Calculated properties

B diffusion along the Σ5(310)[001] STGB in fcc Rh | r2SCAN (remark: this method missed its lab check) | solute segregation energy from the preferred site in bulk rhodium (negative for binding): -1.08 eV